Calculated properties

At the HISS level, ZnAl2Se4 (I-42m) (remark: without LO-TO splitting) shows an ω_max(Γ) of 422 cm⁻¹.
At the HSE06 hybrid DFT level, LuO4W (P2/c, monoclinic) (biaxially strained by +2.4% in the (010) plane, cell otherwise fixed) shows a mean density of states in a window of roughly ±0.4 eV centred on EF of 0.229 states/eV per atom, an energy difference ΔE with respect to the unstrained lattice of 16.97 meV per atom and a direction-averaged in-plane stress σip (positive for tension) of 8.975 GPa.